Calculated properties

crystal & system & theory & remark & E$_{TS}$ − E(DB⁰) − E(H$_{2}$, gas) [eV] \\
\hline
a C dangling bond (backed by three Si) near the interface of SiO2 on the polar faces of 4H-SiC (model 2) & 0.8 Å into the 4H-SiC from interface 2, the C face, (000-1), of 4H-SiC against SiO2, total charge 0, reaction: C• + H2 → C-H + H & RPBE & one path at one site in one model; no saddle lies above both ends; the same calculation in HSE06 missed its lab check & 1.35 \\